Calculated properties

Within LDA, Sc2TiSiO7 [Cm] is found to have an energy of mixing ΔE_mix (reference states: Sc2Si2O7 and Sc2Ti2O7, both in space group C2/m) of 7.066 meV per atom.